Computed values

Ga6As5Sb (#156), neutral As vacancy (VAs) (site 1 of 5), 36-atom cell, from the pure elements
functional: LDA
remark: doubtful: it includes the strain energy of another functional's geometry
formation enthalpy: 2.73 eV

Al2GaAs3(11-20) surface (#156), 6.0 Å film
functional: r2SCAN
electron affinity χ: 4.91 eV

Sn4Pd11Al (#38), close pair
functional: PBEsol
remark: doubtful
energy of the pair relative to the two isolated defects: 0.741 eV

CoCsS2 (#71)
functional: r2SCAN
length of lattice vector a: 5.367 Å
lattice constant b: 7.232 Å
c-axis lattice parameter: 12.15 Å

Zr3NbC2N2 (P-6m2)
functional: r2SCAN+D3(BJ)
near-Fermi-level density of states (DOS, window half-width ≈ 0.4 eV): 0.299 states/eV per atom

Sn4GaAu5 (#1)
functional: r2SCAN
length of lattice vector a: 5.567 Å
lattice constant b: 6.410 Å
c-axis lattice parameter: 6.849 Å

InPtSr(001) surface (#198), 14.0 Å film
functional: r2SCAN+SOC
near-Fermi-level density of states (DOS, window half-width ≈ 0.2 eV): 0.485 states/eV per atom

Ca2Ti2SnO8 (C2/m), (110) surface, 10.5 Å film
functional: r2SCAN
specific surface energy: 0.97 J/m2

GaIn2P2As(010) surface (#8), 4.1 Å film
functional: HSE06
computed electronic band gap: 2.41 eV

La2PbI2 (P-3m1), sheet, 1 layer
functional: rVV10
remark: doubtful: the gap is so narrow that the bands may be inverted
electron band mass: 0.24 m_0

IrScY(001) surface (#62), 17.1 Å film
functional: vdW-DF-C09
near-Fermi-level density of states (DOS, window half-width ≈ 0.2 eV): 0.939 states/eV per atom

Ga5Ni (#140), Co substituting for Ni (CoNi), 1 in 4
functional: r2SCAN+rVV10
remark: doubtful
substitutional energy: 0.28 eV